compound	space group	case	functional	result
VAcO₄	Pna2₁	Si replacing vanadium	r2SCAN, against HSE06's band edges	defect's donor level, below the conduction-band bottom 4.35 eV
LuSbBr₃	P3̄	interstitial H atom	r2SCAN+rVV10, against HSE06's band edges	defect's donor level, below the conduction-band bottom 1.36 eV; defect's acceptor level, above the valence-band top 0.23 eV; defect's deepest level, from the nearer band edge 0.23 eV; formation energy of interstitial H⁺ at the valence-band top 1.38 eV